RuO$_{4}$ on an otherwise clean Rh(111) surface, not dissociated, surface concentration 1.01E14 cm-2; vdW-DF2 (remark: partly dissociated, with a bond stretched by over 18%; at best metastable, as a reacted form is lower in r2SCAN+rVV10); minimum Ru-Rh distance between adsorbate Ru and surface Rh: 2.50 Å